B2 NpTe; r2SCAN+rVV10; dip position in the reflection spectrum 650 nm; minimum reflectance of the dip 31 %
LaYTe2 [R3m]; r2SCAN+rVV10; dip position in the reflection spectrum 460 nm; minimum reflectance of the dip 16 %
La3Zn4Ge4 [Immm]; r²SCAN; dip position in the reflection spectrum 560 nm; minimum reflectance of the dip 49 %
Ca3Pt4Zn4 [Immm]; r²SCAN; dip position in the reflection spectrum 510 nm; minimum reflectance of the dip 51 %